Computed values

With DD-RSH-CAM, we obtain for Li2GeSe3 (Imm2, no. 44) (+2% biaxial (001) strain at constant perpendicular cell length) a calculated Eg of 2.12 eV. Calculations on LuTaS4 (C2/c, no. 15) (ε = +1.5% along [001], all other strain components zero) with r²SCAN (remark: without LO-TO splitting) yield a highest optical phonon frequency at Γ of 433 1/cm. With GGA-PBEsol, we obtain for Sc3C (R-3m, no. 166) a product of resistivity and electron mean free path, averaged over directions of 19.11 10⁻¹⁶ Ω m², a basal-plane resistivity scaling figure of merit (ρ0λ) of 17.25 10⁻¹⁶ Ω m², a c-axis resistivity–mean free path product of 24.35 10⁻¹⁶ Ω m² and a VRH Poisson's ratio of 0.343. With r²SCAN, we obtain for CuGaAl2 (Cmcm) a cell volume per atom of 15.6 Å³ per atom. Calculations on CaRhN (P42/mmc, no. 131) with HSE yield a density of electronic states g(E) within roughly 0.4 eV on either side of the Fermi level of 0.294 states/eV per atom. With PET-OMat-S (machine-learned potential), we obtain for Lu2O2Te (P-3m1) (+1% biaxial strain in the (10-10) plane, other dimensions held) an energy relative to the unstrained structure of 2.936 meV/atom and an average in-plane stress (σxx + σyy)/2 (tensile > 0) of 2.507 GPa. Calculations on CdSiS3 (R-3, no. 148) with PET-OMat-S+D3(BJ) (machine-learned potential) yield a formation energy per atom of -0.61 eV atom⁻¹. With HSE, we obtain for MgZnAl (F-43m, no. 216) a frequency of the lowest Γ-point optical mode (negative values denote imaginary frequencies) of 215.4 1/cm.